First-principles data

At the r²SCAN+rVV10 level, amorphous La61Zr39 oxide (remark: a learned potential made the glass) shows a density of 6.047 g/cm³, a Young's modulus of 103 GPa, a mean coordination of the cations of 6.59, a mean bond length of 2.354 Å and a formation energy of -3.72 eV/atom.
According to r²SCAN with HSE06's shift, amorphous 64.6ZnO·31.2GeO2·4.2In2O3 (remark: a learned potential made the glass) has a refractive index at 633 nm of 1.935.
At the r²SCAN+rVV10 level, amorphous La73Ta17Hf10 oxide (remark: a learned potential made the glass) shows a density of 7.017 g/cm³, a Young's modulus of 88.9 GPa, a mean coordination of the cations of 6.74, a mean bond length of 2.376 Å and a formation energy of -3.65 eV/atom.
At the r²SCAN with HSE06's shift level, amorphous Sb6Se60Te34 (remark: a learned potential made the glass) shows a refractive index at 1550 nm of 4.017.
According to r²SCAN with HSE06's shift, a-Si38C27H35 (at.%, mass density 2.361 g cm⁻³) (remark: a learned potential made the glass; this method failed a lab check: refractive index) has a refractive index at 633 nm of 2.547.
According to DFT-HSE06, a-Ge18Si20S62 (remark: a learned potential made the glass) has a calculated gap without tail states of 3.17 eV.
At the DFT-r2SCAN level, a-Hf0.65Sc0.35O0.73N0.73 (remark: a learned potential made the glass) shows a static dielectric constant of 25.1.
At the DFT-r2SCAN level, amorphous 61La2O3·39Nb2O5 (remark: a learned potential made the glass) shows a static dielectric constant of 23.7.
At the r²SCAN with HSE06's shift level, amorphous Si64Mg36 oxide (remark: a learned potential made the glass) shows a calculated Tauc gap of 6.27 eV and a refractive index at 633 nm of 1.560.
According to r²SCAN with HSE06's shift, a-Hf0.8Si0.2O0.8N0.8 (remark: a learned potential made the glass) has a calculated Tauc gap of 3.30 eV and a refractive index at 633 nm of 2.356.
At the DFT-HSE06 level, amorphous Ge35As25S40 (remark: a learned potential made the glass) shows a calculated gap without tail states of 1.97 eV.
At the r²SCAN+rVV10 level, a-Ge10Sb60Te9S21 (remark: a learned potential made the glass) shows a density of 5.389 g/cm³, a Young's modulus of 29.2 GPa, a mean coordination of 2.87, a mean bond length of 2.727 Å and a formation energy of 0.00485 eV/atom.
According to a learned potential, amorphous 28Al2O3·47.8SiO2·10.4Y2O3·13.8TiO2 has a density of 3.072 g/cm³, a number density of 75.98 atoms/nm³ and a mean coordination of the cations of 4.637.
At the r²SCAN with HSE06's shift level, amorphous 69.5SiO2·19.8Al2O3·10.8TiO2 (remark: a learned potential made the glass) shows a refractive index at 633 nm of 1.573.
According to r²SCAN with HSE06's shift, amorphous 50.4Al2O3·25.6SiO2·24.1ZrO2 (remark: a learned potential made the glass) has a calculated Tauc gap of 5.47 eV and a refractive index at 633 nm of 1.760.
At the r²SCAN with HSE06's shift level, a-Ge20As48Te17S15 (remark: a learned potential made the glass) shows a refractive index at 1550 nm of 3.878.
According to a learned potential, amorphous 44.6SiO2·41.1MgO·11.4Al2O3·2.9Y2O3 has a density of 2.808 g/cm³, a number density of 79.09 atoms/nm³ and a mean coordination of the cations of 4.479.
At the r²SCAN with HSE06's shift level, amorphous Al61La27Nb12 oxide (remark: a learned potential made the glass) shows a calculated Tauc gap of 4.67 eV and a refractive index at 633 nm of 1.884.
At the DFT-r2SCAN level, a-Sb5Se95 (remark: a learned potential made the glass) shows a static dielectric constant of 9.17.
At the r²SCAN with HSE06's shift level, amorphous 80.2ZnO·19.8Al2O3 (remark: a learned potential made the glass) shows a refractive index at 633 nm of 1.846.
At the DFT-r2SCAN level, a-Si14Sb28Se58 (remark: a learned potential made the glass) shows a static dielectric constant of 15.7.
According to r²SCAN+D3, amorphous As27Ge18Ga11S44 (remark: a learned potential made the glass) has a formation energy of -0.236 eV/atom.
According to DFT-r2SCAN, amorphous 29.9In2O3·33.8ZnO·29.9SnO2·6.5WO3 (remark: a learned potential made the glass) has a static dielectric constant of 14.8.
At the r²SCAN+rVV10 level, amorphous Ge48S38Te14 (remark: a learned potential made the glass) shows a density of 4.196 g/cm³, a Young's modulus of 31.7 GPa, a mean coordination of 2.94, a mean bond length of 2.451 Å and a formation energy of -0.116 eV/atom.
According to DFT-r2SCAN, amorphous Fe67W5B28 alloy (remark: a learned potential made the glass) has a density of 8.099 g/cm³, a mean coordination of 12.1, a mean bond length of 2.441 Å and a formation energy of 0.00854 eV/atom.
At the r²SCAN with HSE06's shift level, a-(SiO2)0.907(P2O5)0.093 (remark: a learned potential made the glass) shows a calculated Tauc gap of 7.97 eV and a refractive index at 633 nm of 1.488.
At the DFT-r2SCAN level, amorphous Fe76B12Co12 (remark: a learned potential made the glass) shows a density of 7.592 g/cm³, a mean coordination of 12.4, a mean bond length of 2.513 Å and a formation energy of 0.0589 eV/atom.
At the r²SCAN with HSE06's shift level, a-Hf0.63Mg0.37O0.652N0.652 (remark: a learned potential made the glass) shows a calculated Tauc gap of 3.40 eV and a refractive index at 633 nm of 2.310.
According to DFT-HSE06, amorphous 68.3SiO2·25.4Al2O3·6.3TiO2 (remark: a learned potential made the glass) has a calculated gap with tail states of 4.33 eV.
At the r²SCAN+rVV10 level, a-Si0.63Zr0.23Al0.14O0.646N0.856 (remark: a learned potential made the glass) shows a density of 3.567 g/cm³, a Young's modulus of 154 GPa, a mean coordination of the cations of 4.43, a mean bond length of 1.859 Å and a formation energy of -1.99 eV/atom.
According to r²SCAN with HSE06's shift, amorphous 67.5SiO2·18.5K2O·10.6P2O5·3.3Li2O (remark: a learned potential made the glass) has a calculated Tauc gap of 6.51 eV and a refractive index at 633 nm of 1.479.
According to r²SCAN+rVV10, a-Si19C81 (at.%, mass density 2.675 g cm⁻³) (remark: a learned potential made the glass) has a Young's modulus of 282 GPa, a mean coordination of 3.46, a mean bond length of 1.651 Å, a formation energy of 0.555 eV/atom and a pressure of 4.6 GPa.